Simulation summary

[band alignment (HSE06, as a correction to r²SCAN+rVV10)] tetradymite (Bi2Te2S) in R-3m, (0001) surface: barrier height min(Φe, Φh) from InP at the HSE06 level = -0.41 eV, Ev(InP) − Ev (HSE06, lowest-energy facet) = -0.39 eV, ΔEc relative to InP (HSE06, most stable surface) = -0.41 eV
[band alignment (HSE06, as a correction to r²SCAN+rVV10)] aluminate sodalite Cd4Al6O12Te (100) surface (remark: a learned potential puts a cut that couldn't be used 0.65 J/m² lower): barrier height min(Φe, Φh) from InP at the HSE06 level = -0.21 eV, Ev(InP) − Ev (HSE06, lowest-energy facet) = 2.71 eV, ΔEc relative to InP (HSE06, most stable surface) = -0.21 eV
[band alignment (HSE06, as a correction to r²SCAN+rVV10)] BaSr2Y2Cu2PtO10 (11-1) surface in Cm: barrier height min(Φe, Φh) from InP at the HSE06 level = -0.44 eV, Ev(InP) − Ev (HSE06, lowest-energy facet) = -0.44 eV, ΔEc relative to InP (HSE06, most stable surface) = 2.53 eV
[band alignment (HSE06, as a correction to r²SCAN+rVV10)] cubic cadmium thioindate (100) surface (remark: about 0.3 eV less on a face of like energy): barrier height min(Φe, Φh) from InP at the HSE06 level = -0.30 eV, ΔEc relative to InP (HSE06, most stable surface) = -0.30 eV
[band alignment (HSE06, as a correction to r²SCAN+rVV10)] YCu3Cr4O12 in Im-3, (211) surface (remark: from the mean of two faces 0.6 eV apart; a learned potential puts a cut that couldn't be used 0.15 J/m² lower): barrier height min(Φe, Φh) from InP at the HSE06 level = -1.07 eV, Ev(InP) − Ev (HSE06, lowest-energy facet) = 1.10 eV, ΔEc relative to InP (HSE06, most stable surface) = -1.07 eV
[band alignment (HSE06, as a correction to r²SCAN+rVV10)] MgGa2SiN4 (110) surface in I-42m (remark: from the mean of two faces 0.9 eV apart): barrier height min(Φe, Φh) from InP at the HSE06 level = 1.01 eV, Ev(InP) − Ev (HSE06, lowest-energy facet) = 1.01 eV, ΔEc relative to InP (HSE06, most stable surface) = 1.62 eV
[band alignment (HSE06, as a correction to r²SCAN+rVV10)] orthorhombic lanthanum scandium oxide (100) surface in Pnma: barrier height min(Φe, Φh) from InP at the HSE06 level = 1.35 eV, Ev(InP) − Ev (HSE06, lowest-energy facet) = 1.35 eV, ΔEc relative to InP (HSE06, most stable surface) = 3.09 eV
[band alignment (HSE06, as a correction to r²SCAN+rVV10)] Cu2MgSiSe4 in Pmn21, (010) surface: barrier height min(Φe, Φh) from InP at the HSE06 level = 0.06 eV, Ev(InP) − Ev (HSE06, lowest-energy facet) = 0.06 eV, ΔEc relative to InP (HSE06, most stable surface) = 0.67 eV
[band alignment (HSE06, as a correction to r²SCAN+rVV10)] Sr2Cu2CoO2S2 (105) surface in I4/mmm (remark: about 0.5 eV less on a face of like energy): barrier height min(Φe, Φh) from InP at the HSE06 level = -1.01 eV, Ev(InP) − Ev (HSE06, lowest-energy facet) = -1.01 eV
[band alignment (HSE06, as a correction to r²SCAN+rVV10)] cadmium diphosphate (001) surface in P-1: barrier height min(Φe, Φh) from InP at the HSE06 level = 0.13 eV, Ev(InP) − Ev (HSE06, lowest-energy facet) = 3.27 eV, ΔEc relative to InP (HSE06, most stable surface) = 0.13 eV